Computed values

* hexagonal Nb2Be3Al (P63/mmc): r²SCAN bulk modulus B 160 GPa
* cubic Hf6Al2N (Fm-3m): r²SCAN bulk modulus B 138 GPa
* tetragonal ScTiSn (P4/nmm): r²SCAN bulk modulus B 87 GPa
* HoSbTe3 (R-3m): r2SCAN+D4 bulk modulus B 26 GPa